First-principles data

Within DFT (LDA), AgPO3 in R-3, No. 148 (remark: without LO-TO splitting) is found to have a maximum zone-center phonon frequency (no LO-TO splitting) of 878 1/cm. Nb5W4Co in P4/mmm, No. 123 (-3% biaxial strain in the (100) plane) was studied in r2SCAN+SOC (remark: not the ground state; doubtful), where its electronic density of states near the Fermi level (within about 0.2 eV) equals 0.696 states/eV per atom. IrCu2Al3 in P-3m1, No. 164 was studied in hybrid DFT (HSE06) (remark: doubtful: it includes the strain energy of another functional's geometry), where its formation energy equals -0.6 eV per atom. Within optPBE-vdW, LaAu2GaO4 in C2/m, No. 12 is found to have a V/N of 16 Å³ per atom. HfSe2 in R-3m was studied in r2SCAN+D3(BJ), where its bulk modulus B equals 34 GPa. Within DFT (r2SCAN), LaMnIn5 in P4/mmm, No. 123 (-0.5% biaxial strain in the (100) plane) is found to have a total magnetic moment per atom of 0.5 μ_B/atom. YRh4Si6 in I-42m, No. 121 was studied in PET-OMat-S (machine-learned potential), where its Hill shear modulus equals 36.31 GPa, its Hill-averaged Young's modulus equals 100.9 GPa, its elastic stiffness constant C11 equals 243.7 GPa, its elastic stiffness constant C12 equals 99.69 GPa, its elastic stiffness constant C13 equals 102.2 GPa and its elastic stiffness constant C33 equals 273.3 GPa. Fe6Al2N in P4/mmm was studied in PET-OMat-S (machine-learned potential), where its softest optical mode frequency at q = 0 (negative if unstable) equals 140.1 1/cm. Ta4CrW3N4 in I4mm, No. 107 (-1.5% biaxial strain in the (001) plane) was studied in DFT (r2SCAN), where its perpendicular strain ε_⊥ along the (001) normal equals 1.322 %. InGeBi in Cm, No. 8 was studied in AM05, where its electronic density of states near the Fermi level (within about 0.2 eV) equals 0.428 states/eV per atom. USbS in P4/nmm, No. 129 was studied in DFT (PBEsol), where its a equals 3.997 Å, its c lattice constant equals 8.225 Å, its theoretical density equals 9.902 g/cm³ and its mean nearest-neighbor separation equals 2.732 Å. Measurements on it find a = 3.937, c = 8.53 Å (ZrSiS type). Ni2MoTe6 in C2/m, No. 12 was studied in r2SCAN+rVV10 (remark: not the ground state), where its V/N equals 25 Å³ per atom.